{"formula": "As4Ga5N", "sg": "R3m", "xc": "PBE", "density [g/cm³]": 5.154, "mean distance to the nearest neighbour [Å]": 2.331, "lattice constant a [Å]": 3.926, "lattice constant c [Å]": 47.96, "mean distance from the N site to its 4 nearest neighbours [Å]": 2.231}
{"formula": "GaIn3P4", "sg": "R3m", "case": "-1.5% uniaxial strain along [0001]", "xc": "PBEsol", "mean transverse strain [%]": 0.363}
{"formula": "Ba3O9Ti2Zr", "sg": "Pmm2", "case": "at 4 GPa", "xc": "r²SCAN", "mean electron mass [electron masses]": 0.85}
{"formula": "Hf2KLaSe6", "sg": "P4/mmm", "xc": "PBE", "lattice constant a [Å]": 5.214, "lattice constant c [Å]": 10.38, "density [g/cm³]": 5.939, "mean distance to the nearest neighbour [Å]": 2.802, "shortest distance from La to its first shell of neighbours [Å]": 3.425, "longest distance from La to its first shell of neighbours [Å]": 3.687}
{"formula": "As3CsHg4", "sg": "P4/mmm", "xc": "PET-MAD-S 1.6 (machine-learned potential)", "remark": "doubtful: it relaxed to a cell whose proportions differ from the given one's by over 8%; without LO-TO splitting", "top optical phonon [cm⁻¹]": 135}
{"formula": "Sb2SrZn2", "sg": "P-3m1", "xc": "RPBE", "remark": "doubtful", "density of states within about 0.2 eV of the Fermi level [states/eV per atom]": 0.033}
{"formula": "Au", "sg": "Im-3m", "xc": "LDA", "density of states within about 0.2 eV of the Fermi level [states/eV per atom]": 0.276, "mean Fermi velocity [10⁵ m/s]": 14.20, "energy relative to the fcc structure [meV/atom]": 22.03}
{"formula": "NiSi2Ti", "sg": "P4/mmm", "case": "+0.75% biaxial strain in the (010) plane", "xc": "PBEsol", "volume [Å³ per atom]": 12.5}